Calculations on ordered LiTa0.5Nb0.5O3 in R3, rhombohedral with GGA-PBE yield a hole eff. mass (directional harmonic avg.) of 1.779 m₀. With r²SCAN, we obtain for Pb2Sb3AsO12 in P312, trigonal a hole eff. mass (directional harmonic avg.) of 0.673 m₀. With GGA-PBE, we obtain for the Al3As2Sb (11-20) surface in P3m1, trigonal (slab thickness = 8.3 Å) an electron affinity χ of 4.03 eV. Calculations on the (0001) surface of LiFe6Ge4 in R-3m (19.1 Å film) with LDA yield a calculated E_gap of 0.00 eV. With MACE-MPA-0 (machine-learned potential), we obtain for C substituting for N (site 1 of 4) in alpha-Si3N4 in P31c (1 in 16) a ΔE_sub of 2.76 eV. With PET-OMat-S (machine-learned potential), we obtain for ordered HgS0.4Se0.4Te0.2 in Imm2, orthorhombic a G_VRH of 13.76 GPa, a VRH-averaged elastic modulus E of 37.18 GPa, a ν_VRH of 0.351, a polycrystalline P-wave velocity of 2.848 km/s, a transverse acoustic velocity vT in polycrystalline form of 1.364 km/s and a Debye temperature ΘD from the average sound velocity of 146.4 K. With GGA-PBE, we obtain for Fe substituting for Pd in PtPdSi in F-43m, cubic (1/8 substitution) an a-axis length of 5.701 Å, an average of the 4 shortest interatomic distances from the doping site of 2.357 Å and a per-atom volume change ΔV/V0 of -1.556 %. Calculations on a neutral S vacancy defect (site 3 of 3) in diarsenic trisulfide in C2/m, monoclinic (As-rich environment, 30 atoms per supercell) with LAK (remark: doubtful: it includes the strain energy of another functional's geometry) yield a defect formation enthalpy ΔHf of 0.70 eV.